Simulation summary

At the one-shot HSE06 on r2SCAN+rVV10 orbitals and geometries level, a freestanding (101)-oriented Hf₀.₅Zr₀.₅O₂ thin film 8 cation layers thick, cut from the ferroelectric orthorhombic Pca2_1 phase (polar axis c, Hf and Zr in alternate planes, with 1 NH3 taken up on each face per 37 Å² cell) (remark: not checked against measurements; includes the effect of the field from its faces' net charge; the bare film is only metastable; it may have no barrier to the lower form; only metastable) shows an E_ads per NH₃ on the clean slab (negative if exothermic) of -1.547 eV.

At the one-shot HSE06 on r2SCAN+rVV10 orbitals and geometries level, a free-standing ZrO₂ slab (parent phase: tetragonal P42/nmc, orientation: (110), cation layers: 6) (indexed on a 3.6 × 3.6 × 5.2 Å cell, with 2 HCl taken up on each face per 26 Å² cell) (remark: not checked against measurements; the bare film is only metastable; it may have no barrier to the lower form; only metastable) shows an E_ads per HCl on the clean slab (negative if exothermic) of -1.393 eV.

At the r2SCAN+rVV10 level, a freestanding HfO₂ membrane with (001) faces and 6 cation layers, derived from the antipolar orthorhombic Pbca polymorph (indexed on a 10.0 × 5.2 × 5.0 Å cell, with 2 HF taken up on each face per 52 Å² cell) (remark: not checked against measurements; the bare film is only metastable) shows an E_ads per HF on the clean slab (negative if exothermic) of -2.621 eV.